Computed values

Task: estimate the GGA-PBEsol result for Ni3Pd3Co4 (space group P3m1) (ε_[11-20] = -1%, uniaxial).
Answer: mean transverse strain ε_trans 0.296 %

Task: estimate the GGA-PBEsol result for Cu5Rh (space group P4/mmm).
Answer: formation energy 0.05 eV/atom

Q: What does r2SCAN+D3(BJ) give for SiHF3 (space group P63) (at 2 gigapascals)?
A: The average volume per atom is 12.3 Å³/atom.

Task: estimate the vdW-DF2 result for Mo4ZrHfO16 (space group C2) (under biaxial strain of +1% in the (001) plane).
Answer: effective mass of electrons 1.73 m_0

In experiments on unstrained BN (cubic, F-43m), the static permittivity is 7.1 (300 K, IR reflectivity).
Task: estimate the GGA-PBEsol result for BN (space group F-43m) (+2% biaxial strain in the (111) plane, other dimensions held).
Answer: total (electronic + ionic) dielectric constant 7.1

Task: estimate the r2SCAN+D3(BJ) result for CuCa3N2O (space group P4/mmm) (ε_[001] = +2%, uniaxial).
Answer: DOS near EF (about ±0.2 eV) 0.533 states/eV per atom, E_strain 3.954 meV per atom and uniaxial stress σ (positive in tension) 4.200 GPa

Task: estimate the GGA-PBEsol result for MnNiAl2 (space group P4/mmm) (remark: without LO-TO splitting).
Answer: highest optical phonon frequency at Γ 344 cm-1

Q: What does rev-vdW-DF2 give for Ge4Sb2Se7 (space group R-3m) (remark: doubtful: the gap is so narrow that the bands may be crossed or inverted)?
A: The calculated minimum direct energy gap is 0.086 eV.

Q: What does HSE06+D3(BJ) give for TiTa2NbS8 (space group P2/m) (+1.8% shear strain between [100] and [001])?
A: The DOS near EF (about ±0.4 eV) is 0.347 states/eV per atom, the E_strain is 0.556 meV per atom and the σ_shear is 0.537 GPa.

Q: What does GGA-PBEsol give for Mo4V9 (space group R-3m)?
A: The lowest zone-centre optic mode frequency (negative when imaginary) is 87.27 cm-1.

Task: estimate the PET-OMat-S (machine-learned potential) result for Al4AsP3S8Se8 (space group C2).
Answer: average volume per atom 26.3 Å³/atom

Task: estimate the TPSSh result for C22H17N (space group C2) (at 1 gigapascals).
Answer: calculated electronic band gap 3.50 eV

Task: estimate the PBEsol+DMFT result for SnMoSe4 (space group Imm2) (same cell size and shape as ZrSnSe4).
Answer: largest persistent d-electron local moment in the paramagnet 1.433 Bohr magnetons and maximum short-time (τ = 0) d-shell moment 2.164 Bohr magnetons

In experiments on unstrained YSi2 (phase not stated), the band gap is 0 eV (metallic, no gap).
Task: estimate the vdW-DF3-opt2 result for ThSi2-type YSi2 (space group I41/amd) (under biaxial strain of +1% in the (110) plane).
Answer: calculated electronic band gap 0.00 eV

Task: estimate the r2SCAN+rVV10 result for Ag2CoY3 (space group P4/mmm).
Answer: calculated electronic band gap 0.00 eV

Task: estimate the MACE-MPA-0 (machine-learned potential) result for MoSi3C4 (space group Fmm2) (Amm2 order).
Answer: polycrystalline transverse sound velocity 4.559 km/s and Debye characteristic temperature from elastic data 673.7 K

Q: What does PBEsol+DMFT give for AgCuO3 (space group C2)?
A: The largest persistent d-electron local moment in the paramagnet is 0.025 Bohr magnetons and the maximum short-time (τ = 0) d-shell moment is 0.830 Bohr magnetons.

Q: What does evGW0@PBEsol give for ZnAl2O4 spinel (space group Fd-3m)?
A: The calculated minimum direct energy gap is 6.920 eV.

Task: estimate the PET-OMAD-S (machine-learned potential) result for Sn3AlAg6 (space group Cm).
Answer: modulus of rigidity (Hill average) 16.39 GPa, E_Hill 45.72 GPa, ν (Hill average) 0.395, longitudinal acoustic velocity (polycrystalline average) 3.278 km/s, polycrystalline transverse sound velocity 1.366 km/s and Debye characteristic temperature from elastic data 171.0 K

Task: estimate the PET-OMat-S (machine-learned potential) result for SnTl2SeTe (space group P21/m).
Answer: lowest zone-centre optic mode frequency (negative when imaginary) 21.46 cm-1

Q: What does HSE12 give for NiSe2 (space group C2/m) (under biaxial strain of +3.6% in the (001) plane)?
A: The calculated electronic band gap is 0.00 eV.

Task: estimate the PET-OMAD-S (machine-learned potential) result for Mn5CoNi (space group R3m) (-1% biaxial strain in the (0001) plane).
Answer: E_strain 3.562 meV per atom and average in-plane normal stress (+ tensile, − compressive) -5.724 GPa

Q: What does HSE give for PbCO3 (space group Pmmn) (at 2 gigapascals) (remark: doubtful)?
A: The harmonic average of the effective mass of holes over crystal directions is 2.575 m_0.

Task: estimate the HSE result for PdIn2Br4Cl2 (space group I4/mmm) (-1% uniaxial strain along [001]).
Answer: calculated minimum direct energy gap 1.025 eV